DFT results

(110) MoMnFeAl surface in F-43m, 4.1 Å film
functional: PBEsol+SOC
specific surface energy: 2.69 J/m^2

WSnS3Se in Imm2, (110) surface, 10.2 Å film
functional: mBEEF
remark: doubtful: it includes the strain energy of another functional's geometry
specific surface energy: 0.19 J/m^2

Sr6PtBi2 in P-62m, (10-10) surface, 22.9 Å film
functional: PET-OMat-S (machine-learned potential)
specific surface energy: 0.34 J/m^2

Hf4O in Fdd2, (110) surface, 14.9 Å film
functional: MACE-MPA-0 (machine-learned potential)
specific surface energy: 2.01 J/m^2

lutetium(III) telluride (Lu2Te3) in R-3, (11-20) face, 3.7 Å film
functional: PET-OMAD-S (machine-learned potential)
specific surface energy: 0.56 J/m^2

Hf2TiVN4 in R-3m, (11-20) surface, 6.2 Å film
functional: HSE06
remark: doubtful: it includes the strain energy of another functional's geometry
specific surface energy: 2.80 J/m^2

Zr3In in P63/mmc, (0001) surface, 10.3 Å film
functional: HSE06
remark: doubtful: it includes the strain energy of another functional's geometry
specific surface energy: 1.73 J/m^2

(110) Ba2Zr3O8 surface in C2/m, 5.7 Å film
functional: HSE06
specific surface energy: 0.85 J/m^2

(010) TaFeGe surface in Pnma, 3.8 Å film
functional: TM
remark: doubtful: it includes the strain energy of another functional's geometry
specific surface energy: 2.44 J/m^2

NiCu5 in P-3m1, (10-10) surface, 4.3 Å film
functional: LDA
remark: doubtful: it includes the strain energy of another functional's geometry
specific surface energy: 2.62 J/m^2

Pt8Ge in I4/mmm, (100) surface, 16.5 Å film
functional: HSE06
remark: doubtful: it includes the strain energy of another functional's geometry
specific surface energy: 1.71 J/m^2

(10-11) α-quartz germania surface in P3121, 3.4 Å film
functional: MACE-MPA-0 (machine-learned potential)
specific surface energy: 1.06 J/m^2